| compound | space group | method | magnetic moment [μB per atom] |
|---|---|---|---|
| Cu2Se3 | Pnnm, orthorhombic | r2SCAN+rVV10 | 0.0 |